Task: estimate the HSE06 result for CsAu2P (Cmcm).
Answer: calculated smallest direct gap 1.669 eV

Q: What does r2SCAN give for the (001) face of BrO2SrTl (P21/m) (16.4 Å slab)?
A: The calculated smallest direct gap is 2.259 eV.

Task: estimate the HSE06@PBE result for the (100) face of CdPb2S3 (Immm) (8.0 Å slab).
Answer: calculated smallest direct gap 2.405 eV

Q: What does rMS-RPBEl give for the (11-20) surface of CsNaPH (P3m1) (10.2 Å film)?
A: The calculated smallest direct gap is 1.379 eV.

Task: estimate the LDA result for a 2D sheet of S3Sb2 (P21/c) (number of layers: 2).
Answer: calculated smallest direct gap 1.830 eV
As measured, bulk S3Sb2 (Pnma) has a smallest direct gap of 1.72 eV (single crystal, direct, optical absorption).

Task: estimate the HISS result for the (010) surface of RbH2OF (Pnma) (8.3 Å film).
Answer: calculated smallest direct gap 7.852 eV

Q: What does HSE06 give for the (010) face of GaO4Ta (Pna21) (9.3 Å slab)?
A: The calculated smallest direct gap is 4.930 eV.

Task: estimate the r2SCAN result for the (100) surface of In2PAs (Pca21) (10.9 Å film).
Answer: calculated smallest direct gap 0.820 eV

Task: estimate the HSE06 result for the (11-20) face of CdSe2Te3Zn4 (R3m) (6.3 Å slab).
Answer: calculated smallest direct gap 2.579 eV

Q: What does HISS give for a 2D sheet of Bi2MgTe4 (R-3m) (number of layers: 2)?
A: The calculated smallest direct gap is 1.520 eV and the hole mass (harmonic mean over directions) is 1.735 m_e.

Q: What does HSE06 give for Hf2La2O5Se2 (I4/mmm)?
A: The calculated smallest direct gap is 2.759 eV.

Task: estimate the r2SCAN+D3(BJ) result for a sheet of BiSb3Se4Te2 (Cm) (1 layer).
Answer: calculated smallest direct gap 1.236 eV

Task: estimate the HISS result for the (110) face of GaInSb2 (Pmc21) (11.6 Å slab).
Answer: calculated smallest direct gap 1.381 eV
As measured, bulk Ga0.5In0.5Sb (alloy, F-43m) has a band gap of 0.43 eV.

Task: estimate the HSE06 result for the (100) surface of ZrS2 (P21/m) (4.8 Å film).
Answer: calculated smallest direct gap 1.853 eV

Q: What does sX-LDA give for a 2D sheet of Br6InRh (C2) (number of layers: 2)?
A: The calculated smallest direct gap is 3.111 eV.

Task: estimate the HSE12 result for Al5AsPSb3 (Imm2).
Answer: calculated smallest direct gap 1.785 eV